PbZn3TeSSe2 (Cm) was studied in r2SCAN meta-GGA (remark: doubtful: the cell and its end members may not have kept one structure), where its energy of mixing from PbZn3S2Se2 and PbZn3Te2Se2 in the Cmm2 structure equals -8.245 meV/atom.